Simulation summary

| compound | space group | system | method | distance of the tungsten atom from its nominal lattice position [Å] |
|---|---|---|---|---|
| zinc-blende SiC | - | W(C) center, q = +2, W displaced from the lattice site after relaxation | r²SCAN | 0.93 |
| alpha-Al2O3 | R-3c, No. 167 | W(Al) center, q = +3 | r²SCAN | 0.03 |
| zinc-blende AlAs | F-43m, No. 216 | W(Al) center, charge state +1, 2 unpaired electrons | r²SCAN | 0.01 |